Relaxed structures from a DFT study of the reaction H2* → 2 H* on Al/Rh-terminated RhAl(110) precovered with 15.8 Al per nm²

They can include metastable forms and reference structures, such as a clean host or a free molecule. Learned potentials proposed many of the starting structures, and made any amorphous part.

A slab (Al48Rh32), relaxed in rev-vdW-DF2 with the first 32 atoms held:
80
Lattice="10.3569 0 0 -3.4523 9.7646 0 0 0 25" pbc="T T F"
Rh 0.863 1.221 6
Al 3.452 1.221 6
Rh 6.042 1.221 6
Al 8.631 1.221 6
Al 0 3.662 6
Rh 2.589 3.662 6
Al 5.178 3.662 6
Rh 7.768 3.662 6
Rh -0.863 6.103 6
Al 1.726 6.103 6
Rh 4.315 6.103 6
Al 6.905 6.103 6
Al -1.726 8.544 6
Rh 0.863 8.544 6
Al 3.452 8.544 6
Rh 6.042 8.544 6
Al 0 0 8.114
Rh 2.589 0 8.114
Al 5.178 0 8.114
Rh 7.768 0 8.114
Rh -0.863 2.441 8.114
Al 1.726 2.441 8.114
Rh 4.315 2.441 8.114
Al 6.905 2.441 8.114
Al -1.726 4.882 8.114
Rh 0.863 4.882 8.114
Al 3.452 4.882 8.114
Rh 6.042 4.882 8.114
Rh -2.589 7.324 8.114
Al 0 7.324 8.114
Rh 2.589 7.324 8.114
Al 5.179 7.324 8.114
Rh 0.868 1.221 10.23
Rh 6.033 1.223 10.191
Al 8.644 1.233 10.233
Rh 2.577 3.664 10.222
Al 5.169 3.652 10.222
Rh 7.782 3.657 10.2
Rh -0.858 6.103 10.23
Rh 4.306 6.105 10.191
Al 6.917 6.115 10.233
Rh 0.851 8.546 10.223
Al 3.443 8.534 10.222
Rh 6.056 8.539 10.2
Al 3.444 1.218 10.265
Al 0.002 3.663 10.281
Al 1.718 6.1 10.265
Al -1.724 8.545 10.281
Al 5.179 0.019 12.307
Al 6.902 2.435 12.306
Al 1.716 2.454 12.333
Al 3.453 4.901 12.307
Rh 6.038 4.879 12.284
Al 8.634 4.857 12.315
Al -0.01 7.337 12.334
Al 5.176 7.317 12.305
Al 6.908 9.739 12.315
Rh 4.313 9.761 12.283
Rh 4.331 2.446 12.388
Rh 9.475 2.425 12.445
Rh 2.606 7.329 12.389
Rh 7.75 7.306 12.445
Rh 2.591 0.013 12.461
Rh 0.864 4.895 12.462
Al 8.767 0.794 14.509
Al 5.078 3.896 14.457
Al 7.042 5.676 14.509
Al 3.352 8.779 14.457
Al 3.176 2.05 14.731
Al 1.45 6.932 14.732
Al 1.279 0.189 14.85
Al 5.893 1.456 14.825
Al 7.972 3.23 14.823
Al 2.21 4.475 14.818
Al 4.167 6.338 14.822
Al 6.247 8.112 14.822
Al 0.484 9.357 14.817
Al 0.31 2.606 14.857
Al -0.447 5.072 14.85
Al -1.416 7.488 14.858
